First-principles data

RPBE//rev-vdW-DF2 gives the reaction AlH(CH3)2* → AlH(CH3)* + CH3* on Al-terminated θ-CuAl2(001) precovered with 9.6 Cl per nm² (1.46 nm² cell) (remark: the layer has a lower arrangement that the search missed; the barrier may be too high, as the path starts above the reactants' lowest state; the surface itself rearranges; the layer rearranges into a higher form than its reference, and a lower one may exist; may include a further rebuilding of the surface; any barrier to entering the layer is left out) a transition-state energy referenced to the vapour-phase reactant of 0.99 eV.